DFT results

SiO2/Si(001) (model 2), Si atom (bonded to 1 H at 1.50 Å, 1 O at 1.74 Å and 3 Si at 2.39 to 2.50 Å; bonded to the added H; 0.8 Å into the Si from the interface) at interstitial H (charge -1; at the interface) in a stack by hybrid DFT (HSE06) (remark: one small model of the interface) => ground-state intrinsic atomic orbital (IAO) charge on the silicon atom 0.51 e
SiO2 on 4H-SiC(11-20), Si atom (bonded to 1 O at 1.65 Å and 3 C at 1.84 to 1.89 Å; 1.9 Å from the defect's centre; 0.8 Å into the 4H-SiC from the interface) at a C dangling bond (backed by three Si) (charge 0; spin moment 1 μB; 0.9 Å into the 4H-SiC from the interface) in a stack by hybrid DFT (HSE06) (remark: one small model of the interface) => ground-state intrinsic atomic orbital (IAO) charge on the silicon atom 1.27 e